## methylated amorphous SiO2 (a model of SiOCH), with 2.8 Si-CH3 and 1.4 OH per nm², carrying the product of C-H* + RuO4 → C-(RuO4·H)*, H2 adsorbed, 1.45 nm² cell
optB88-vdW//r²SCAN+rVV10 results
remark: not checked against measurements; one patch of a glass that a learned potential made; the slab may have a lower form
molecular adsorption energy (negative if bound): -0.08 eV